{"compound": "ThB2C", "space_group": "R-3m", "method": "DFT-r2SCAN", "Th 6d PDOS per atom integrated over occupied states": 2.3, "occupied Th 6d band center relative to the Fermi level [eV]": -4.00, "Th 5f PDOS per atom integrated over occupied states": 0.6, "occupied Th 5f band center relative to the Fermi level [eV]": -2.22, "B 2p PDOS per atom integrated over occupied states": 2.3, "occupied B 2p band center relative to the Fermi level [eV]": -4.78}
{"compound": "V4W4Mo3", "space_group": "C2/m", "method": "DFT-r2SCAN", "V 3d PDOS per atom integrated over occupied states": 3.9, "occupied V 3d band center relative to the Fermi level [eV]": -1.58, "W 5d PDOS per atom integrated over occupied states": 5.0, "occupied W 5d band center relative to the Fermi level [eV]": -2.58, "Mo 4d PDOS per atom integrated over occupied states": 5.3, "occupied Mo 4d band center relative to the Fermi level [eV]": -2.51}
{"compound": "Pt7InSn2Bi2", "space_group": "I4/mmm", "method": "DFT-r2SCAN", "Sn 5s PDOS per atom integrated over occupied states": 1.5, "occupied Sn 5s band center relative to the Fermi level [eV]": -7.21, "Sn 5p PDOS per atom integrated over occupied states": 2.5, "occupied Sn 5p band center relative to the Fermi level [eV]": -3.03, "Bi 6s PDOS per atom integrated over occupied states": 1.9, "occupied Bi 6s band center relative to the Fermi level [eV]": -11.05}
{"compound": "K2CeNp2S6", "space_group": "C2/m", "method": "r²SCAN+rVV10", "K 3p PDOS per atom integrated over occupied states": 6.0, "occupied K 3p band center relative to the valence band maximum [eV]": -14.03, "Ce 5d PDOS per atom integrated over occupied states": 2.0, "Ce 4f PDOS per atom integrated over occupied states": 1.1, "occupied Ce 4f band center relative to the valence band maximum [eV]": -0.90, "Np 6d PDOS per atom integrated over occupied states": 2.0}
{"compound": "La3RuBr3", "space_group": "I4132", "method": "r²SCAN+rVV10", "La 5d PDOS per atom integrated over occupied states": 1.9, "occupied La 5d band center relative to the Fermi level [eV]": -2.47, "La 4f PDOS per atom integrated over occupied states": 0.2, "occupied La 4f band center relative to the Fermi level [eV]": -2.19, "Ru 4d PDOS per atom integrated over occupied states": 7.4, "occupied Ru 4d band center relative to the Fermi level [eV]": -2.02}
{"compound": "FePt9Al2", "space_group": "P4/mmm", "method": "DFT-r2SCAN", "Fe 3d PDOS per atom integrated over occupied states": 6.3, "occupied Fe 3d band center relative to the Fermi level [eV]": -4.15, "Pt 5d PDOS per atom integrated over occupied states": 9.0, "occupied Pt 5d band center relative to the Fermi level [eV]": -3.65, "Al 3p PDOS per atom integrated over occupied states": 2.1, "occupied Al 3p band center relative to the Fermi level [eV]": -5.09}
{"compound": "CsTl3Cl6", "space_group": "P2_1/c", "method": "r²SCAN+rVV10", "Cs 5p PDOS per atom integrated over occupied states": 6.0, "occupied Cs 5p band center relative to the valence band maximum [eV]": -6.75, "Tl 6s PDOS per atom integrated over occupied states": 1.6, "occupied Tl 6s band center relative to the valence band maximum [eV]": -3.48, "Tl 6p PDOS per atom integrated over occupied states": 0.9, "Cl 3p PDOS per atom integrated over occupied states": 5.5}
{"compound": "Zr3NiIrAuZn3", "space_group": "P-6", "method": "DFT-r2SCAN", "Au 5d PDOS per atom integrated over occupied states": 9.6, "occupied Au 5d band center relative to the Fermi level [eV]": -5.35, "Zn 3d PDOS per atom integrated over occupied states": 9.9, "occupied Zn 3d band center relative to the Fermi level [eV]": -7.33}
{"compound": "Ta4SiC2P", "space_group": "P-6m2", "method": "DFT-r2SCAN", "P 3p PDOS per atom integrated over occupied states": 3.7, "occupied P 3p band center relative to the Fermi level [eV]": -4.75}
{"compound": "Ag3BiSe3", "space_group": "R3c", "method": "r²SCAN+rVV10", "Ag 4d PDOS per atom integrated over occupied states": 9.8, "occupied Ag 4d band center relative to the valence band maximum [eV]": -4.24, "Bi 6s PDOS per atom integrated over occupied states": 1.9, "occupied Bi 6s band center relative to the valence band maximum [eV]": -11.23, "Bi 6p PDOS per atom integrated over occupied states": 2.4, "Se 4p PDOS per atom integrated over occupied states": 4.7}
{"compound": "La7Bi2SbN2", "space_group": "I4/mmm", "method": "r²SCAN+rVV10", "N 2p PDOS per atom integrated over occupied states": 3.8, "occupied N 2p band center relative to the Fermi level [eV]": -3.42}
{"compound": "C7H13IO5", "space_group": "C2", "method": "r²SCAN+rVV10", "C 2p PDOS per atom integrated over occupied states": 2.7, "occupied C 2p band center relative to the valence band maximum [eV]": -5.17, "H 1s PDOS per atom integrated over occupied states": 0.6, "occupied H 1s band center relative to the valence band maximum [eV]": -5.77, "O 2p PDOS per atom integrated over occupied states": 4.7, "occupied O 2p band center relative to the valence band maximum [eV]": -3.95}
{"compound": "La2NiPd3Ga4", "space_group": "P-4m2", "method": "DFT-r2SCAN", "Pd 4d PDOS per atom integrated over occupied states": 9.2, "occupied Pd 4d band center relative to the Fermi level [eV]": -3.56, "Ga 4s PDOS per atom integrated over occupied states": 1.2, "occupied Ga 4s band center relative to the Fermi level [eV]": -6.59, "Ga 4p PDOS per atom integrated over occupied states": 2.1, "occupied Ga 4p band center relative to the Fermi level [eV]": -2.66}
{"compound": "Y3InGa3", "space_group": "C2/m", "method": "DFT-r2SCAN", "Ga 4s PDOS per atom integrated over occupied states": 1.1, "occupied Ga 4s band center relative to the Fermi level [eV]": -6.44, "Ga 4p PDOS per atom integrated over occupied states": 2.4, "occupied Ga 4p band center relative to the Fermi level [eV]": -2.29}
{"compound": "Ac2MgFeO6", "space_group": "C2/m", "method": "r²SCAN+U", "O 2p PDOS per atom integrated over occupied states": 4.9, "occupied O 2p band center relative to the valence band maximum [eV]": -2.60}
{"compound": "CuCoCrO4", "space_group": "P4122", "method": "r²SCAN+U", "Cu 3d PDOS per atom integrated over occupied states": 9.2, "occupied Cu 3d band center relative to the valence band maximum [eV]": -3.82, "Co 3d PDOS per atom integrated over occupied states": 7.2, "occupied Co 3d band center relative to the valence band maximum [eV]": -2.61, "Cr 3d PDOS per atom integrated over occupied states": 4.1, "occupied Cr 3d band center relative to the valence band maximum [eV]": -2.33}
{"compound": "Sc2NiPt3Ga2", "space_group": "P3m1", "method": "DFT-r2SCAN", "Sc 3d PDOS per atom integrated over occupied states": 1.7, "occupied Sc 3d band center relative to the Fermi level [eV]": -2.50, "Ni 3d PDOS per atom integrated over occupied states": 8.9, "occupied Ni 3d band center relative to the Fermi level [eV]": -1.59, "Pt 5d PDOS per atom integrated over occupied states": 9.0, "occupied Pt 5d band center relative to the Fermi level [eV]": -3.71}
{"compound": "TlY(SeO4)2", "space_group": "P-3m1", "method": "DFT-r2SCAN", "Tl 6s PDOS per atom integrated over occupied states": 2.0, "occupied Tl 6s band center relative to the valence band maximum [eV]": -1.59, "Tl 6p PDOS per atom integrated over occupied states": 0.4, "occupied Tl 6p band center relative to the valence band maximum [eV]": -2.03, "Y 4d PDOS per atom integrated over occupied states": 1.1, "occupied Y 4d band center relative to the valence band maximum [eV]": -3.31}
{"compound": "TiZnGaAl", "space_group": "Pmmm", "method": "DFT-r2SCAN", "Ti 3d PDOS per atom integrated over occupied states": 3.2, "occupied Ti 3d band center relative to the Fermi level [eV]": -1.91, "Zn 3d PDOS per atom integrated over occupied states": 9.9, "occupied Zn 3d band center relative to the Fermi level [eV]": -7.90, "Ga 4s PDOS per atom integrated over occupied states": 1.1, "occupied Ga 4s band center relative to the Fermi level [eV]": -7.29}
{"compound": "TaRu5Ga4", "space_group": "P4/mmm", "method": "DFT-r2SCAN", "Ta 5d PDOS per atom integrated over occupied states": 3.7, "occupied Ta 5d band center relative to the Fermi level [eV]": -3.66, "Ru 4d PDOS per atom integrated over occupied states": 7.4, "occupied Ru 4d band center relative to the Fermi level [eV]": -2.37, "Ga 4s PDOS per atom integrated over occupied states": 1.0, "occupied Ga 4s band center relative to the Fermi level [eV]": -7.50}
{"compound": "Cs3LaBr6", "space_group": "C2/c", "method": "r²SCAN+rVV10", "Cs 5p PDOS per atom integrated over occupied states": 6.0, "occupied Cs 5p band center relative to the valence band maximum [eV]": -6.51, "La 5d PDOS per atom integrated over occupied states": 1.6, "La 4f PDOS per atom integrated over occupied states": 0.2, "occupied La 4f band center relative to the valence band maximum [eV]": -0.60, "Br 4p PDOS per atom integrated over occupied states": 5.6}
{"compound": "RbKAg2Br4", "space_group": "I222", "method": "r²SCAN+rVV10", "Rb 4p PDOS per atom integrated over occupied states": 6.0, "occupied Rb 4p band center relative to the valence band maximum [eV]": -10.25, "K 3p PDOS per atom integrated over occupied states": 6.0, "occupied K 3p band center relative to the valence band maximum [eV]": -13.25, "Ag 4d PDOS per atom integrated over occupied states": 9.9, "occupied Ag 4d band center relative to the valence band maximum [eV]": -3.09}
{"compound": "CsK2Na3I6", "space_group": "C2/m", "method": "r²SCAN+rVV10", "Cs 5p PDOS per atom integrated over occupied states": 6.0, "occupied Cs 5p band center relative to the valence band maximum [eV]": -6.97, "K 3p PDOS per atom integrated over occupied states": 6.0, "occupied K 3p band center relative to the valence band maximum [eV]": -12.52, "I 5p PDOS per atom integrated over occupied states": 5.7, "occupied I 5p band center relative to the valence band maximum [eV]": -0.73}
{"compound": "LiYRuH6", "space_group": "F-43m", "method": "DFT-r2SCAN", "Y 4d PDOS per atom integrated over occupied states": 1.8, "occupied Y 4d band center relative to the valence band maximum [eV]": -2.03, "Ru 4d PDOS per atom integrated over occupied states": 7.5, "occupied Ru 4d band center relative to the valence band maximum [eV]": -0.98, "H 1s PDOS per atom integrated over occupied states": 1.2, "occupied H 1s band center relative to the valence band maximum [eV]": -2.79}